Computed values

According to r²SCAN, PdFe₃Sc₄ in Cmmm (in the Sc₄Ru₃Pd lattice) has a density of states within about 0.2 eV of the Fermi energy of 1.112 states/eV per atom, a degree of spin polarisation around E_F of -56.17 % and a maximum local spin moment of 2.543 μ_B. At the vdW-DF2 level, AgPdHf in I4mm (-1% strain applied along the [110] axis) shows a density of states within about 0.2 eV of the Fermi energy of 0.464 states/eV per atom, an average v_F of 4.755 10⁵ m/s, an E(ε) − E(0) of 1.053 meV atom⁻¹ and a longitudinal stress in uniaxial tension (+) or compression (−) of -1.744 GPa. At the r²SCAN level, ZrNiCoSi₂ in F222 (in the CoPdZrSi₂ lattice) shows a density of states within about 0.4 eV of the Fermi energy of 0.469 states/eV per atom, a degree of spin polarisation around E_F of -2.69 % and a maximum local spin moment of 1.034 μ_B. At the GGA-PBEsol level, InK₄BrCl₄ in Cm ((001) biaxial strain, ε = +2.4%) shows a volume per atom of 32.1 Å^3/atom. According to r²SCAN, Sn₂Zn₂CaBa in Imm2 (2 GPa) has a volume per atom of 27.4 Å^3/atom. According to WC, AgNi in P4/mmm has a ΔH_f of 0.28 eV/atom. According to GGA-PBEsol, Ga₅InAg in P4/mmm (+2.4% biaxial strain in (110), no Poisson relaxation) (remark: doubtful) has an E(ε) − E(0) of 6.170 meV atom⁻¹. According to r²SCAN, BiPd₂Cu₆Sb in P-6m2 (in the Cu₆In₂BiSb lattice) (remark: doubtful: the k-mesh, or the interpolation on it, may be too coarse) has a density of states within about 0.2 eV of the Fermi energy of 0.335 states/eV per atom.